At the HSE06+D3 level, a nanosheet of RhSbSe$_4$ in C2/m (4 layers) shows a cleavage energy of 0.28 J/m^2. According to r2SCAN, a neutral C vacancy ($\mathrm{V_{C}}$) (site 2 of 3) in C$_5$HfZr$_5$ in P-1 (33-atom cell) has a near-Fermi-level density of states (DOS, window half-width ≈ 0.4 eV) of 0.309 states/eV per atom. According to PET-OMat-S (machine-learned potential), a Co$_2$Y$_3$(10-11) slab in P-3m1 (9.8 Å film) has a surface formation energy of 0.93 J/m^2. At the r2SCAN+rVV10 level, ScNb2B4 in Immm shows an atomic volume of 10.7 A^3/atom. According to HSE06+D3(BJ), Hf$_3$PtS$_8$ in P2/m has a calculated band gap E$_g$ of 1.82 eV. At the r2SCAN level, an ordered In$_{0.8}$Ga$_{0.2}$As(11-20) slab in R3m (4.2 Å film) shows a surface formation energy of 0.46 J/m^2. At the LAK level, CsRbBr2F12 in R-3m (remark: doubtful) shows an average electron effective mass of 3.62 mₑ. At the PBEsol level, Cs$_2$F$_6$Sn in Fm-3m shows a static k value of 7.2. According to rVV10, a substitutional Al impurity at the Ti site ($\mathrm{Al_{Ti}}$) in ordered Zr$_{0.5}$Ti$_{0.5}$Se$_2$ in P2/m (1 in 4) has a near-Fermi-level density of states (DOS, window half-width ≈ 0.4 eV) of 0.247 states/eV per atom. At the HSE06 level, a BaSiTe$_3$(100) slab in P-1 (16.9 Å film) shows an electron affinity χ of 3.27 eV. According to PBEsol, Te substituting for Po in Rb2PoBr6 in Fm-3m (1 in 4) has a substitutional energy of 0.48 eV. At the r2SCAN+D3(BJ) level, CoNbTe$_2$ in Cmce shows a calculated band gap E$_g$ of 0.00 eV. At the r2SCAN level, a CuSnZr(11-20) slab in P-6m2 (6.6 Å film) shows a near-Fermi-level density of states (DOS, window half-width ≈ 0.2 eV) of 0.677 states/eV per atom. At the r2SCAN level, Cd substituting for Zn in MgZnS2 in Pmc21 (1 in 8) shows a unit-cell parameter a of 3.929 Å, a lattice parameter b of 6.816 Å, a c of 6.395 Å, an average nearest-neighbor distance at the 4-coordinate dopant site of 2.530 Å and a ΔV/V (per-atom volumes) of 1.609 %. According to PBEsol, Cu substituting for Cr in Ti2CrIr2CoGa2 in P-4m2 (1 in 4) (remark: doubtful) has a substitutional energy of 0.21 eV. According to PBEsol, CoFeLa$_2$N$_2$Sn$_2$ in P-4m2 has a near-Fermi-level density of states (DOS, window half-width ≈ 0.4 eV) of 0.632 states/eV per atom, a DOS spin polarization near E$_F$ of -40.77 %, a maximum atom-resolved spin moment of 2.157 μ_B and an energy relative to the composition-weighted average of LaCoSnN and LaFeSnN in their P4/nmm forms of 11.09 meV/atom. At the SevenNet-0 (machine-learned potential) level, an Au$_3$Sb$_2$Sn$_2$(110) slab in C2/m (12.1 Å film) shows a surface formation energy of 0.20 J/m^2. According to r2SCAN, a substitutional As impurity at the Ge site ($\mathrm{As_{Ge}}$) in Ge$_3$Hf$_3$Zr$_2$ in P6$_3$/mcm (1 in 12) has a near-Fermi-level density of states (DOS, window half-width ≈ 0.4 eV) of 0.483 states/eV per atom. According to PBEsol, Al$_5$CuY$_3$ in P-62m has a bulk modulus of 84 GPa. At the r2SCAN level, an InLa$_2$Pd$_2$(100) slab in P4/mbm (11.7 Å film) shows a surface formation energy of 1.21 J/m^2. At the PBEsol level, an InMoO$_4$(010) slab in Cmmm (10.2 Å film) (remark: doubtful: the cell isn't fully relaxed) shows a maximum atom-resolved spin moment of 0.618 μ_B. At the rev-vdW-DF2 level, a nanosheet of ordered Hf$_{0.5}$Zr$_{0.5}$S$_3$ (remark: doubtful) shows a VBM depth below vacuum of 6.10 eV. According to r2SCAN+SOC, a neutral Ga-on-Ir antisite ($\mathrm{Ga_{Ir}}$) in BaCaGaIr in R3m (28-atom cell, from the pure elements) (remark: doubtful: it includes the strain energy of another functional's geometry) has a defect formation energy of 0.32 eV. At the r2SCAN level, the neutral Al self-interstitial ($\mathrm{Al_{i}}$) in AlGa$_3$La in I4mm (25-atom cell, from the pure elements) shows a defect formation energy of 3.17 eV. At the PET-OMat-S (machine-learned potential) level, a substitutional Pd impurity at the Ni site ($\mathrm{Pd_{Ni}}$) in BaCu$_3$Ni$_2$ in Cmcm (1 in 8) shows a substitutional energy of -0.57 eV. According to PBEsol, a substitutional Au impurity at the Pd site ($\mathrm{Au_{Pd}}$) (10-fold site) in As$_4$Co$_2$Pd$_2$Ti$_3$ in Pm (1 in 6) has a substitutional energy of 0.91 eV. At the r2SCAN+SOC level, a NpTe(110) slab in Fm-3m (10.8 Å film) shows a magnetization M of 2.20 μB per atom. At the r2SCAN level, a neutral Mn vacancy ($\mathrm{V_{Mn}}$) (site 1 of 3) in Mn$_5$O$_8$ in R-3m (26-atom cell) shows a near-Fermi-level density of states (DOS, window half-width ≈ 0.4 eV) of 0.358 states/eV per atom, a DOS spin polarization near E$_F$ of 23.22 %, a total spin moment per cell of 30.98 μ_B and a maximum atom-resolved spin moment of 4.115 μ_B. At the r2SCAN+D3(BJ)-ATM level, an O$_2$Si(001) slab in P2$_1$/c (12.3 Å film) shows an electron affinity χ of 2.21 eV. In experiments on O2Si (amorphous), the electron affinity is 0.9 eV (298 K). According to r2SCAN, a Co$_3$Ni$_2$Ru$_2$(11-20) slab in R3m (5.1 Å film) has an average nearest-neighbor distance of 2.397 Å, a slab thickness d between the centres of the outermost atoms of 3.771 Å and a shortest interatomic contact of 2.352 Å. At the PBEsol level, a substitutional Pb impurity at the Na site ($\mathrm{Pb_{Na}}$) in F$_2$NaO$_2$V in P2$_1$ (1 in 4) shows a total spin moment per cell of 1 μ_B and a maximum atom-resolved spin moment of 0.281 μ_B. At the optB88-vdW level, an AgGa$_2$Sc$_2$(100) slab in P4/mbm (10.1 Å film) shows an E$_{vac}$ − E$_F$ of 3.43 eV.